{"compound": "pristine Ru(0001) slab", "system": "band of the umbrella of CH3 bonded to C (mixed with the antisymmetric deformation of CH3 bonded to C; 5 modes per cell) at the reacting site after the step Cu(acac)2 → Cu(acac)* + acac*, cell covering 1.0 square nanometres", "method": "r2SCAN+rVV10", "remark": "such values missed their lab check in r2SCAN+rVV10; the product may have lower forms", "ω_harm (intensity-weighted mean) [cm^-1]": 1373, "harmonic frequency ω of the deuterated analog (D for H) [cm^-1]": 1062}
{"compound": "α-cristobalite SiO2(101) with 4.9 single silanols per nm²", "system": "band of the Mo-O stretch of O bonded to Mo (one mode per cell) at the reacting site after the step O-MoOCl3* + H2O → O-MoOCl2(OH)* + HCl (earlier: MoOCl4 binds at O-H and loses Cl as HCl), 1.6 nm² cell", "method": "rev-vdW-DF2", "remark": "such values missed their lab check in r2SCAN+rVV10; the product may have lower forms", "harmonic wavenumber [cm^-1]": 1026}
{"compound": "NH2/H-terminated Si(100)-(2×1) (one of each per dimer, all NH2 on the same side of the dimer row)", "system": "band of the C-H stretch of CH2 bonded to C and N (the lower in wavenumber of 2 such; 3 modes per cell) at the reacting site after the step N-H* + Hf(NEtMe)4 → N-Hf(NEtMe)3* + HNEtMe, cell covering 1.2 square nanometres", "method": "r2SCAN+rVV10", "remark": "the product may have lower forms", "ω_harm (intensity-weighted mean) [cm^-1]": 2893, "ν_anh (Morse estimate) [cm^-1]": 2760, "harmonic frequency ω of the deuterated analog (D for H) [cm^-1]": 2113}
{"compound": "β-Si3N4(0001) with NH2 and NH coverages of 6.0 and 6.0 nm⁻²", "system": "band of the antisymmetric Si-N stretch of N bonded to Hf and two Si (one mode per cell) at the reacting site before the step N-HfCl3* + N2H4 → N-HfCl2(NHNH2)* + HCl (earlier: HfCl4 binds at N-H and loses Cl as HCl), cell covering 1.5 square nanometres", "method": "rev-vdW-DF2", "remark": "such values missed their lab check in r2SCAN+rVV10", "harmonic wavenumber [cm^-1]": 1015}
{"compound": "hydroxylated monoclinic HfO2(-111), with 2.3 terminal OH and 2.3 bridging OH per nm²", "system": "band of the bend of OH bonded to two Hf (the 4th highest in wavenumber of 5 such; one mode per cell) at the reacting site before the step O-H* + RuCp2 → O-Ru(C5H5)* + CpH, 1.3 nm² cell", "method": "DFT-PBEsol", "remark": "such values missed their lab check in r2SCAN+rVV10", "harmonic wavenumber [cm^-1]": 704}